Calculated properties

TiN(111), with a full layer of O in the places of the next N, and H on one O in three, surface Ti atom (bonded to H and 3 O, and to 2 Cl and Mo of the adsorbate; 0.8 Å above the adsorbate-free surface's top heavy atom) beside intact adsorbed MoCl5, coverage 1.08 per nm² by PBEsol ΔSCF on r2SCAN+rVV10 geometries (remark: its lab check passed, but had no case like this; an idealized termination; may be in another magnetic state; its calibration, in a metal, may not carry over; a bond of the surface opens; may include a change of magnetic state) → core-level Ti 2p3/2 binding energy (from the Fermi level, calibrated to one measured line) 455.06 eV
pristine (001) facet of C54-type TiSi2, surface Ti atom (bonded to 8 Si, and to Cl of the adsorbate; 0.1 Å above the adsorbate-free surface's top heavy atom; one of 3 alike) beside intact adsorbed BCl3, 0.64 nm⁻² coverage by r2SCAN ΔSCF on r2SCAN+rVV10 geometries (remark: its lab check passed, but had no case like this; the thin slab distorts; the surface is metastable, as it has a lower form; its calibration, in a metal, may not carry over) → core-level Ti 2p3/2 binding energy (from the Fermi level, calibrated to one measured line) 454.02 eV